stibnite-type Bi2S3, Sn-on-Bi substitution, 4c site (0.01, 0.25, 0.17), most favorable growth conditions for this defect
functional: r2SCAN+rVV10 with HSE06 band edges
remark: further charges may be stable
formation energy at the VBM for charge state +1: -0.30 eV
formation energy at the VBM for charge state 0: 0.72 eV
formation energy at the VBM for charge state -1: 1.68 eV

Ba4RhAu (C2/c)
functional: r2SCAN+rVV10
Fermi-level density of states g(EF) in the presence of SOC: 0.54 per eV per atom

zircon-type HfSiO4, F_i diffusion, charge state -1
functional: CCSD(T) embedded in RPA+
remark: In this method r2SCAN's two structures are level within 0.03 eV, so they probably aren't its own minimum and saddle, and its own barrier may be higher; this method missed its lab check
migration energy along the [0 0 1] direction: 0.06 eV

cubic Er2MgSe4 (Fd-3m), small electron polaron
functional: r2SCAN+rVV10
remark: no self-trapped carrier was found
polaron binding energy: 0.00 eV

monoclinic BaSi7N10 (Pc), Si interstitial
functional: r2SCAN with HSE06 band edges
remark: further charges may be stable
(−4/−2) level relative to the valence band maximum: 4.32 eV
(−4/−2) level's depth below the conduction band minimum: 0.95 eV

A-type La2O3, C-on-O substitution
functional: hybrid DFT (HSE06)
metastable (0/+1) level relative to the valence band maximum: 2.99 eV
metastable (0/+1) level's depth below the conduction band minimum: 2.32 eV

K2SrP4O12 (I-4), Sr on K's site, in the growth that favours it most
functional: r2SCAN with HSE06 band edges
defect formation energy E^f for a mid-gap Fermi level: 0.53 eV

monoclinic Ag2Pd(NO2)4 (P2_1/c), (001) facet, top layer O (out of AgN2O), then O, AgN2 (out of AgN2O) and 3 O, from the bulk band edges
functional: DFT (r2SCAN)
ionization energy: 6.6 eV

tetragonal MgCd3Te4 (I-42m), In-on-Cd substitution, Wyck. 2b, frac. coords. 0 0 0.5
functional: r2SCAN+rVV10 with HSE06 band edges
remark: further charges may be stable
unpaired-electron count n_unp at a net charge of +1: 0.00
unpaired-electron count n_unp at a net charge of 0: 1

trigonal HfAl4C4 (P-3m1), dilute O-on-C substitution
functional: DFT (r2SCAN)
remark: with a chemical potential of 0.0 eV for the replaced atom
solution energy E_sol (elemental solute reference): -5.88 eV

tetragonal Ag2GaAlSe4 (I-4), Al antisite on the Ga site, under the most favorable growth conditions for the defect
functional: r2SCAN+rVV10 with HSE06 band edges
defect formation energy E^f for a mid-gap Fermi level: -0.02 eV

monoclinic HfZrO4 (Pc), La-on-Zr substitution next to a La-on-Hf substitution, ordered alloy
functional: hybrid DFT (HSE06)
binding energy for EF at midgap (energy released on pairing): -0.06 eV
binding energy for EF at the CBM (energy released on pairing): -0.06 eV
binding energy for neutral defects (energy released on pairing): 0.80 eV

monoclinic GeIrS3 (P2_1/m)
functional: r2SCAN+rVV10
calculated monolayer bandgap Eg: 0.00 eV

hexagonal TaB2, (10-10) facet, top layer half a layer of Ta, then B
functional: DFT (r2SCAN)
surface energy: 2.5 J m-2

orthorhombic Ca2BiO2(AsO4) (Cmc2_1), interstitial H, under the most favorable growth conditions for the defect
functional: r2SCAN with HSE06 band edges
formation energy at the VBM for charge state +1: -1.13 eV
formation energy at the VBM for charge state 0: 2.40 eV
formation energy at the VBM for charge state -1: 4.76 eV

diamond (C), Sn substitutional next to a Sn substitutional
functional: DFT (r2SCAN)
remark: Sn_C–Sn_C(0) may not be converged
binding energy for Sn_C^× + Sn_C^× -> (Sn_C-Sn_C)^× (energy released on pairing): -4.56 eV

SrMgZnF6 (P-31c), Er on Sr's site, in the growth that favours it most
functional: r2SCAN with HSE06 band edges
formation energy at the VBM for charge state +1: -3.83 eV
formation energy at the VBM for charge state 0: 2.50 eV
formation energy at the VBM for charge state -1: 9.89 eV

cubic TaW (Fd-3m), dilute Si impurity
functional: DFT (r2SCAN)
remark: it replaces Ta; with a chemical potential of -0.03 eV for the replaced atom
solution energy E_sol (elemental solute reference): 0.03 eV

CoPd2Pt2 (I4/mmm), (101) surface, ending in half a plane of Co over Pd
functional: DFT (r2SCAN)
WF: 4.8 eV

Y3.833Sc2.167WO12 (R-3), statistically disordered mixed crystal
functional: DFT (r2SCAN)
volume per atom: 13 Å3/atom

hexagonal Tm6CoBi2 (P-62m), (0001) facet, top layer Tm3Co, then Tm3Bi2
functional: r2SCAN+rVV10
WF: 3.0 eV

tetragonal ZrOTe (P4/nmm)
functional: hybrid DFT (HSE06)
calculated monolayer bandgap Eg: 1.44 eV

rhombohedral MgCdTe2 (R3m), Te antisite on the Cd site, under the most favorable growth conditions for the defect
functional: r2SCAN+rVV10 with HSE06 band edges
remark: further charges may be stable
defect formation energy E^f for a mid-gap Fermi level: 1.73 eV

rhombohedral KDyS2 (R-3m), Zr-on-Dy substitution
functional: DD-RSH-CAM
remark: further charges may be stable; 4f levels left out
(0/+1) level relative to the valence band maximum: 3.15 eV
(0/+1) level's depth below the conduction band minimum: 0.81 eV
(−1/0) level relative to the valence band maximum: 3.86 eV
(−1/0) level's depth below the conduction band minimum: 0.11 eV